Q: What does PBE give for LuRhIn in Pnma, no. 62?
A: The net magnetic moment is 0.00 μB/atom.

Task: estimate the PBE result for antifluorite Rb2S in Fm-3m.
Answer: net magnetic moment 0.00 μB/atom

Task: estimate the r2SCAN+U result for NaFeIr2O8 in P2.
Answer: net magnetic moment 0.00 μB/atom

Q: What does r2SCAN give for BeClF in Pna2_1, no. 33?
A: The net magnetic moment is 0.00 μB/atom.

Q: What does r2SCAN+rVV10 give for LaPd5Au2 in P4/mmm, no. 123?
A: The net magnetic moment is 0.00 μB/atom.

Task: estimate the r2SCAN result for RaTi2OTe2 in P4/mmm.
Answer: net magnetic moment 0.00 μB/atom

Task: estimate the r2SCAN+U+rVV10 result for VO in P3m1, no. 156.
Answer: net magnetic moment 0.00 μB/atom

Q: What does PBEsol give for TlAgF6 in P-1, no. 2?
A: The net magnetic moment is 0.00 μB/atom.

Q: What does r2SCAN give for CsKMgPb in P4/nmm, no. 129?
A: The net magnetic moment is 0.00 μB/atom.

Task: estimate the r2SCANh result for Ba4HfTi3O12 in Cm.
Answer: net magnetic moment 0.00 μB/atom

Q: What does r2SCAN+U give for Co2MnMoO6 in R3, no. 146 (remark: the magnetic order is undecided)?
A: The net magnetic moment is 0.00 μB/atom.

Q: What does r2SCAN give for Ca3MgRh6B2 in R-3m?
A: The net magnetic moment is 0.00 μB/atom.